Calculated properties

- Si: silicon with 1 C, 1 F and 1 H added, and 2 Si removed, structure 0548ed: our DFT code (PBEsol) total energy change from the initial state -0.47 eV
- In₄P₃As/GaInAs₂ (cation first, ε = +0.5% in GaInAs₂): PBEsol barrier strain magnitude 0.462 %
- V₂ReTc [Fm-3m, no. 225], (110) surface plane: r2SCAN+rVV10 surface energy per unit area 3.72 J/m^2
- YRhGe [Pnma]: r2SCAN average volume per atom 18.7 Å³/atom
- ZrVSe [P4/nmm, no. 129]: the learned potential PET-OMATPES, at its own relaxed structure and not DFT's volume from machine-learning force field relaxation without DFT refinement 19.75 Å³/atom, MLIP formation energy of the MLIP-relaxed structure -0.507 eV atom⁻¹, MLIP E_hull (MLIP-relaxed structure) 532 meV/atom
- Lu2CdSe4 [Fd-3m]: r2SCAN+rVV10 calculated bandgap 1.05 eV
- Hf₃GeO₈ [I-42m, no. 121]: r2SCAN hole self-trapping energy 0.49 eV, single-particle level of the hole polaron measured from the VBM 1.81 eV
- CaPb₂UO₆ [P2₁/c, no. 14]: r2SCAN total magnetic moment per atom 0.00 μB/atom
- rhombohedral BaTiO3 [R3m]: HSE06 calculated bandgap 3.96 eV; vs lab value: BaTiO3 (perovskite): band gap = 3.2 eV (approximate, undoped)
- Ga-doped GeSi (10% Si, [Ga] = 10^19.2 cm⁻³) grown at 900 °C: VASP (PBEsol with hybrid band edges) (remark: an upper limit) log10 of the number of compensating elementary charges per cm³ 12
- BaInSiH [R3m]: HSE06 calculated bandgap 0.00 eV
- HfSnO₄ [Cmmm, no. 65]: DD-RSH-CAM with spin-orbit coupling calculated DD-RSH-CAM E_g(min. direct) − E_g(fundamental) 0.00 eV
- Sc₂Rh₅B₂Te [P4/mbm, no. 127]: r2SCAN weighted surface energy γ̄ (Wulff shape) 1.08 J/m^2, Wulff area ratio A_{hkl}/A_total for the dominant form 59 %, Wulff shape flatness 1, elongation of the equilibrium crystal shape 1.28, sphericity Ψ of the equilibrium particle shape 0.88, E_form (5 nm NP) -0.656 eV atom⁻¹
- BaPtSi3 [I4mm]: r2SCAN density 7.01 g/cm3, cohesive energy (E_coh) 4.99 eV atom⁻¹, total DOS at the Fermi energy 0.33 per eV per atom
- Sn recoil from a lattice site in germanium: VASP (LDA) displacement threshold energy 11.1 eV, minimum incident electron energy to displace an atom 425 keV, formation energy of the Frenkel defect 4.65 eV, recombination barrier 0.947 eV
- Pd2Ag4Au3 [Cm]: r2SCAN+rVV10 total magnetic moment per atom 0.00 μB/atom